We ran DFT (r2SCAN) on ScTiZr (space group P6̄m2) (remark: the magnetic order is undecided) and found that its magnetization M is 0.00 Bohr magnetons per atom.
We ran DFT (r2SCAN) on Co₆GaW (space group Fm3̄m) and found that its magnetization M is 0.00 Bohr magnetons per atom.
We ran r2SCAN+rVV10 on La₂SbTe₃ (space group P4̄m2) and found that its magnetization M is 0.00 Bohr magnetons per atom.
We ran DFT (r2SCAN) on B₂C₁₂Cs (space group P6/m) and found that its magnetization M is 0.00 Bohr magnetons per atom.